HISS predicts that Ca3Ga4Al2 (space group C2/m) has a density of states within about 0.4 eV of the Fermi level of 0.291 states/eV per atom.
DFT-HSE06 gives a (100)-oriented Ga3N2P surface (space group Imm2) (film 5.1 angstroms in thickness) a mean distance to the nearest neighbour of 1.966 Å, a distance between the film's outermost nuclei of 4.263 Å and a shortest distance between two atoms of 1.859 Å.
DFT-r2SCAN gives a (010)-oriented Mg2Cd3Se2Te3 surface (space group Cm) (film 6.7 angstroms in thickness) an electron affinity of 3.5 eV.
DFT-r2SCAN predicts that In4Se3S2 (space group C2/m) has a density of states within about 0.4 eV of the Fermi level of 0.233 states/eV per atom.
PET-OMat-S (machine-learned potential) predicts that Y3NiCu2Al3 (space group P-62m) has an energy of formation of -0.5 eV per atom.
LAK predicts that a neutral Al vacancy (site 3 of 3) in Ga3Al3PAs5 (space group Pm) (24-atom cell, from the pure elements) (remark: doubtful: it includes the strain energy of another functional's geometry) has a defect formation energy of 4.4 eV.
mBEEF predicts that La substituting for Am in AmSb (space group R-3m) (1 in 14) has a density of states within about 0.4 eV of the Fermi level of 1.896 states/eV per atom, a spin polarisation near the Fermi level of 6.63 %, a net spin moment of the cell of 6.284 μB and a largest spin moment on one atom of 6.643 μB.
DFT-HSE06 predicts that Se incorporated on the As sublattice (SeAs) (site 2 of 2) in In4P2AsSb (space group Cm) (substitution level 1/6) has a theoretical gap between filled and empty levels of 0.000 eV.